First-principles data

Ti6AuAs2 in P-62m, (10-10) surface, 12.1 Å film | HSE06 (remark: doubtful: it includes the strain energy of another functional's geometry) | surface energy σ 2.10 J m⁻²
VPd6Cu5 in Cmmm, (010) surface plane, 17.5 Å film | r²SCAN | surface energy σ 1.64 J m⁻²
Sr2BiF2 in I4/mmm, (101) surface, 11.6 Å film | HSE06 (remark: doubtful: it includes the strain energy of another functional's geometry) | surface energy σ 0.58 J m⁻²
TiW8 in I4/mmm, (100) surface plane, 9.5 Å film | r²SCAN | surface energy σ 4.37 J m⁻²